DFT results

When As1 Mn1 O1 Zn1 in P4/nmm, No. 129 (moments aligned in the same direction) is calculated with SOGGA, the mean atomic volume is 17.1 Å³/atom.
We ran DFT-r2SCAN on Ag2 Hg1 S1 Sn1 Te3 in Cm, No. 8 (biaxially strained by -1.6% in the (010) plane) and found that its mean atomic volume is 30.8 Å³/atom.
We ran DFT-r2SCAN on In2TeS in Ima2 (-1.2% biaxial strain in the (001) plane) and found that its mean atomic volume is 29.5 Å³/atom.
We ran MACE-MPA-0 (machine-learned potential) on Al6 Co1 Cu3 in P3m1, No. 156 and found that its mean atomic volume is 14.4 Å³/atom.